First-principles data

Calculations on Ba(SeH)2 [C2/c] with r2SCAN+rVV10 yield an energy of formation of -0.9 eV per atom. With r2SCAN+rVV10, we obtain for ScCuAs2 [P4/nmm, #129] an energy of formation of -0.8 eV per atom. Calculations on Li3SrCuN2 [Imma] with r²SCAN yield an energy of formation of -0.5 eV per atom. Calculations on Ba3SrO4 [Pmmm, #47] with r²SCAN yield an energy of formation of -2.8 eV per atom.